Q: What does ωB97M-V//r2SCAN+rVV10 give for adsorbed AlCl3 on hydroxylated bixbyite-type In2O3(111), 3.4 bridging OH/nm² (molecular adsorption, coverage 0.56 nm⁻²) (remark: not checked against measurements; at best metastable, as a reacted form is lower in r2SCAN+rVV10)?
A: The adsorption energy E_ads, with ½ E(Al2Cl6) as the adsorbate reference is -2.64 eV.

Task: estimate the ωB97M-V//r2SCAN+rVV10 result for DMAC on H-capped Si(110) (one H per top Si) (molecular adsorption, coverage 0.80 nm⁻²) (remark: not checked against measurements).
Answer: ΔE_ads relative to ½ [Al(CH3)2Cl]2(g) 0.15 eV

Q: What does r2SCAN+rVV10 on rescaled rev-vdW-DF2 geometries give for the sulfur atom adsorbed on the (111) surface of copper (sulfur coverage of 2.0 nm⁻², most stable position) (remark: the same calculation in rev-vdW-DF2 missed its lab check on pure metals)?
A: The S adsorption energy E_ads referenced to gas-phase H2S minus H2 (negative values are exothermic) is -1.41 eV.

Q: What does r2SCAN+rVV10 give for AlMe3 adsorbed on the bare (110) surface of GaSb (molecular adsorption, coverage 0.63 nm⁻²) (remark: this method missed its lab check)?
A: The adsorption energy with respect to half a free trimethylaluminum dimer is -0.48 eV.

Q: What does r2SCAN+rVV10 on rescaled rev-vdW-DF2 geometries give for C(ads) on the Si-terminated (111) face of NiSi2 (carbon coverage of 2.0 nm⁻², most stable position) (remark: the same calculation in rev-vdW-DF2 missed its lab check on pure metals)?
A: The adsorption energy of carbon with respect to gaseous CH4 less 2 H2 (negative values are exothermic) is 3.63 eV.

Q: What does vdW-DF2 give for AlCl3/Rh(111), clean surface (molecular adsorption, coverage 1.01 nm⁻²) (remark: the same calculation in r2SCAN+rVV10 missed its lab check; at best metastable, as a reacted form is lower in r2SCAN+rVV10)?
A: The adsorption energy E_ads, with ½ E(Al2Cl6) as the adsorbate reference is -0.90 eV.

Task: estimate the BEEF-vdW on rescaled rev-vdW-DF2 geometries result for the carbon atom adsorbed on the (0001) surface of ruthenium (carbon coverage of 1.7 nm⁻², most stable position) (remark: the same calculation in rev-vdW-DF2 missed its lab check on pure metals).
Answer: adsorption energy of carbon with respect to gaseous CH4 less 2 H2 (negative values are exothermic) 1.25 eV

Q: What does RPBE-D3(0) on r2SCAN+rVV10 geometries give for one Kr atom on free-standing graphene with a six-atom hole (one ring) whose 6 rim atoms each carry one H (remark: r2SCAN+rVV10 missed its lab check on the few such cases measured)?
A: The adsorption energy E_ads in the physisorbed state (negative when bound) is -0.145 eV.